* Sc2FeAl4Ge2(100) (I4/mmm), film 4.0 angstroms in thickness: EV93 calculated band gap 0.00 eV
* SrTcO3 (C2/m), (100) surface, 6.1 Å film: r2SCAN electron affinity 2.46 eV